Calculated properties

crystal; case; method; remark; CBM shift upon doping, with host-core alignment [eV]; fraction of spectral weight preserved at the conduction band edge [%]; fraction of the conduction band edge state on germanium [%]
4H-SiC (P63mc) with Ge on 0.781% of the C sites (3.8×10²⁰ cm⁻³); periodic array of neutral dopants, site beside 4 Si (quasi-cubic), at the undoped r2SCAN lattice, site symmetry 3m, no spin-orbit coupling; TASK on r2SCAN geometries; "not checked against measurements; another form is close in energy, and other methods may prefer it"; -0.004; 96; 0.8